Calculated properties

When a Pb substitutional on Sn (site 4 of 5) in ordered Sn0.625Ge0.375O (space group Pmm2) (1/10 substitution) is calculated with RS-DDH, the calculated largest E_g near the Fermi energy is 0.805 eV and the calculated electronic gap between occupied and empty levels is 0.805 eV.
When a (110)-oriented surface of Au2InSb (space group P4/mmm) (8.4 Å slab) is calculated with HISS (remark: doubtful), the WF is 4.30 eV.
When a (100)-oriented surface of CaSrSb (space group I4/mmm) (9.7 Å slab) is calculated with PBEsol, the surface energy γ is 0.68 J/m2.
We ran HISS+SOC on a (11-20)-oriented surface of TlScGeBr6 (space group P312) (3.5 Å slab) (remark: doubtful: it includes the strain energy of another functional's geometry) and found that its surface energy γ is 0.13 J/m2.
We ran HSE06 on a neutral In vacancy (next to 1 Ag and 8 Au) in Au6AgIn3 (space group P21/m) (40-atom cell) and found that its density of states within about 0.4 eV of the Fermi energy is 0.278 states/eV per atom.
When a (100)-oriented surface of Cs2TeCl4Br2 (space group I4/mmm) (7.5 Å slab) is calculated with r²SCAN, the calculated minimum direct energy gap is 3.012 eV.
We ran sX-LDA on Mg2SbAs3 (space group Cmc21) and found that its absorption edge at α = 10 μm⁻¹ is 1.385 eV, its reflectance (589 nm) is 32.14 %, its 589 nm refractive index is 3.149, its 589 nm extinction coefficient is 1.161, its 193 nm refractive index is 1.643 and its 193 nm extinction coefficient is 2.137.
We ran LDA on Bi substituting for Pb (site 2 of 3) in Pb3CdSnTe5 (space group Cm) (1 in 9) (remark: doubtful: it includes the strain energy of another functional's geometry) and found that its ΔE_sub is 0.68 eV.
When Zr substituting for V (next to 3 F and 3 O) in V4O3F5 (space group Imm2) (1 in 12) is calculated with r²SCAN, the total magnetization of the cell is 26 μ_B and the maximum spin magnetic moment on a single atom is 2.166 μ_B.
When a Na substitutional on Ta in tantalum digermanide (TaGe2) (space group P6_222) (16.7% Na-doped) is calculated with HSE12s, the density of states within about 0.4 eV of the Fermi energy is 0.276 states/eV per atom.
When Zr3Sb4 (space group I4/mmm) is calculated with PET-MAD-S 1.6 (machine-learned potential), the isotropic shear modulus μ (Hill approximation) is 43.82 GPa, the Young's modulus E in the Hill approximation is 107.6 GPa, the elastic modulus C11 is 111.0 GPa, the elastic modulus C12 is 75.75 GPa, the elastic modulus C13 is 33.15 GPa and the elastic modulus C33 is 99.37 GPa.
We ran r2SCAN+D3(BJ) on a Sb substitutional on Se (site 1 of 2) in ordered HfS1.2Se0.8 (space group C2/m) (1/12 substitution) and found that its ΔE_sub is 3.03 eV.